First-principles data

| Crystal | Case | Functional | Remark | net growth per cycle (GPC) of Cu at 300 °C [atoms/nm²] | net growth per cycle (GPC) of Cu at 400 °C [atoms/nm²] |
|---|---|---|---|---|---|
| thermal ALD of Cu on Cu(111) from Cu(dmap)2, then B2H6 | doses: 10 Pa for 2 s then 100 Pa for 10 s, with 5 s purges, dmap: 1-dimethylamino-2-propoxide | a mean-field microkinetic model on RPBE//rev-vdW-DF2 (worse than guessing on published processes) | this model missed its lab check; the precursor already loosens a ligand as it lands; the model has no sink for the precursor's carbon, so any that stays limits growth; no growth of Cu, with solid B favoured; that may be false, as this functional puts deposition too far uphill | 0.00 | 0.00 |